DFT results

Fe2Pt, (001) film, about 11 Å thick, with nickel in place of the outermost iron
functional: PBEsol+DMFT
highest long-lived on-site d-electron moment in the paramagnetic (PM) phase: 2.432 μ_B
largest instantaneous d-electron local moment: 2.720 μ_B

tetragonal FeMg4Rh5 (space group P4/mmm, #123), (1 0 1) surface plane, slab thickness = 6.0 Å
functional: PBEsol+DMFT
highest long-lived on-site d-electron moment in the paramagnetic (PM) phase: 2.987 μ_B
largest instantaneous d-electron local moment: 3.121 μ_B

trigonal ordered Mg0.125Cd0.875O (space group P3m1, #156), copper substitutional on cadmium (site 1 of 3), 7.14% Cu doping
functional: PBEsol+DMFT
highest long-lived on-site d-electron moment in the paramagnetic (PM) phase: 0.945 μ_B
largest instantaneous d-electron local moment: 0.978 μ_B

hexagonal Co3Zn (space group P-6m2, #187), nickel substitutional on cobalt (next to 12 Co), 16.7% Ni doping
functional: PBEsol+DMFT
highest long-lived on-site d-electron moment in the paramagnetic (PM) phase: 0.874 μ_B
largest instantaneous d-electron local moment: 1.612 μ_B

monoclinic HfO7Si2V (space group C2, #5), selenium substitutional on oxygen (site 1 of 4), 1-in-21 replacement
functional: PBEsol+DMFT
highest long-lived on-site d-electron moment in the paramagnetic (PM) phase: 2.945 μ_B
largest instantaneous d-electron local moment: 3.007 μ_B

trigonal Al2ScSi2 (space group P-3m1, #164), manganese substitutional on scandium, 7.14% Mn doping
functional: PBEsol+DMFT
highest long-lived on-site d-electron moment in the paramagnetic (PM) phase: 3.686 μ_B
largest instantaneous d-electron local moment: 3.801 μ_B

hexagonal Mo3S6Se2V (space group P-6m2, #187), tantalum substitutional on molybdenum (site 2 of 2), 1-in-9 replacement
functional: PBEsol+DMFT
highest long-lived on-site d-electron moment in the paramagnetic (PM) phase: 0.517 μ_B
largest instantaneous d-electron local moment: 1.838 μ_B

rhombohedral Mn3S8Y3 (space group R-3m, #166), neutral missing manganese atom (4-fold site), calculated in a cell of 28 atoms
functional: PBEsol+DMFT
remark: not the ground state
highest long-lived on-site d-electron moment in the paramagnetic (PM) phase: 4.459 μ_B
largest instantaneous d-electron local moment: 4.509 μ_B

cubic HfInNiPt (space group F-43m, #216), (1 1 0) surface plane, slab thickness = 6.8 Å
functional: PBEsol+DMFT
highest long-lived on-site d-electron moment in the paramagnetic (PM) phase: 0.087 μ_B
largest instantaneous d-electron local moment: 1.015 μ_B
quasiparticle mass renormalization: 1.150

ScPd12Sn3 (space group P4/mmm), neutral Sn vacancy (site 1 of 2), 32-atom cell
functional: PBEsol+DMFT
highest long-lived on-site d-electron moment in the paramagnetic (PM) phase: 0.022 μ_B
largest instantaneous d-electron local moment: 0.656 μ_B

tetragonal CrHfIrTi (space group I4/mmm, #139)
functional: PBEsol+DMFT
highest long-lived on-site d-electron moment in the paramagnetic (PM) phase: 0.738 μ_B
largest instantaneous d-electron local moment: 2.131 μ_B
quasiparticle mass renormalization: 1.470

tetragonal AsMnOZn (space group P4mm, #99), neutral missing oxygen atom, calculated in a cell of 32 atoms
functional: PBEsol+DMFT
highest long-lived on-site d-electron moment in the paramagnetic (PM) phase: 4.666 μ_B
largest instantaneous d-electron local moment: 4.700 μ_B

orthorhombic Co5Nb (space group Cmmm, #65), (1 0 0) surface plane, slab thickness = 3.6 Å
functional: PBEsol+DMFT
highest long-lived on-site d-electron moment in the paramagnetic (PM) phase: 1.187 μ_B
largest instantaneous d-electron local moment: 1.815 μ_B
quasiparticle mass renormalization: 3.422

cubic MnZn4Zr (space group F-43m, #216), neutral manganese on the zinc site, calculated in a cell of 24 atoms
functional: PBEsol+DMFT
highest long-lived on-site d-electron moment in the paramagnetic (PM) phase: 2.854 μ_B
largest instantaneous d-electron local moment: 3.162 μ_B

hexagonal CoSe2Ti6 (space group P-62m, #189), (10-10) surface plane, slab thickness = 17.8 Å
functional: PBEsol+DMFT
highest long-lived on-site d-electron moment in the paramagnetic (PM) phase: 0.684 μ_B
largest instantaneous d-electron local moment: 1.760 μ_B
quasiparticle mass renormalization: 1.420

cubic CrCs2I6In (space group Fm-3m, #225)
functional: PBEsol+DMFT
remark: not the ground state
highest long-lived on-site d-electron moment in the paramagnetic (PM) phase: 3.613 μ_B
largest instantaneous d-electron local moment: 3.779 μ_B